Calculated properties

1. chalcopyrite CdSiAs2 (space group I-42d), -2.25% (100) biaxial strain: PET-OMat-S (machine-learned potential) energy relative to the unstrained cell 6.817 meV/atom, mean in-plane stress, positive in tension -2.023 GPa
2. ZrO2 (space group Pca2_1), -3% (010) biaxial strain: r2SCAN energy relative to the unstrained cell 26.67 meV/atom, mean in-plane stress, positive in tension -12.29 GPa
3. VCsN2 (space group Fd-3m), -0.5% axial strain in the [110] direction: r2SCAN energy relative to the unstrained cell 0.219 meV/atom, uniaxial stress, positive in tension -0.694 GPa
4. BC8 Si, +3.6% axial strain in the [001] direction: PBEsol energy relative to the unstrained cell 11.32 meV/atom, uniaxial stress, positive in tension 5.468 GPa